formula  symmetry  case  theory  remark  result
w-AlN  -  Fe_Al center, charge +1, spin 2, about C3v symmetry, nucleus: N with 3 Al at 1.90 to 1.94 Å and 1 Fe at 1.91 Å, 1.91 Å from the atom with the most spin, mean of 3 alike  r²SCAN on HSE06 geometries  in a test radical the isotropic part was over 25% off the all-electron value  ¹⁴N isotropic hyperfine coupling constant 5.79 MHz; ¹⁴N dipolar HFCC A_dip (A∥ = A_iso + 2A_dip) 1.32 MHz
wurtzite GaN  P63mc  Mn on Ga's site next to a vacancy of N, charge 0, spin 5/2, about Cs symmetry, nucleus: N with 4 Ga at 1.94 to 1.97 Å, 3.16 Å from the atom with the most spin  HSE06 hybrid DFT  -  ¹⁴N isotropic hyperfine coupling constant 1.60 MHz; ¹⁴N dipolar HFCC A_dip (A∥ = A_iso + 2A_dip) 0.35 MHz; ¹⁴N quadrupole coupling constant e²qQ/h 0.75 MHz; EFG asymmetry parameter η 0.06; Voronoi spin population of the atom 0.026 electrons; s contribution to the site's PAW-sphere spin magnetisation 0.003 electrons
c-BN  -  Mg_B–H_i, charge -1, spin 1/2, about C3v symmetry, nucleus: N with 4 B at 1.54 to 1.61 Å, 1.83 Å from the atom with the most spin, mean of 3 alike  DD-PBE0 on HSE06 geometries  this charge is never the stable one  ¹⁴N isotropic hyperfine coupling constant 23.8 MHz; ¹⁴N dipolar HFCC A_dip (A∥ = A_iso + 2A_dip) 3.05 MHz; ¹⁴N quadrupole coupling constant e²qQ/h 0.24 MHz; Voronoi spin population of the atom 0.053 electrons